Calculated properties

VNbO4 (Cmmm) (-1.2% uniaxial strain along [100]) was studied in DFT (PBEsol), where its cell volume per atom equals 10.7 Å^3/atom.